DFT results

When AlHMe2 adsorbed on α-cristobalite SiO2(101) with 4.9 single silanols per nm² (adsorbed as the whole molecule, 0.61 per square nanometre) is calculated with r2SCAN+rVV10 (remark: this method missed its lab check; counts from the monomer, though the vapour can be largely dimers), the Ead (negative values indicate attraction to the surface) is -1.34 eV.